Calculations on an ordered monolayer of the amine C18H39N (R-NH2 → RNH2*, R = octadecyl) on clean rutile TiO2(110) with BEEF-vdW on rev-vdW-DF2 geometries (remark: not checked against measurements; sensitive to the slab's thickness; a small difference, which magnifies errors; at one density or more, not every molecule is bonded to the surface) yield a ΔE_rxn per additional molecule for a coverage change from 3.49 to 5.23 nm⁻² (exothermic if negative) of -1.7 eV.